Calculated properties

BiBr$_2$O$_8$Sb$_3$Y$_2$ (I4mm, tetragonal) by DFT (LDA) (remark: doubtful: it includes the strain energy of another functional's geometry) => mixing enthalpy with respect to P4/mmm YBi$_2$O$_4$Br and P4/mmm YSb$_2$O$_4$Br -7.386 meV/atom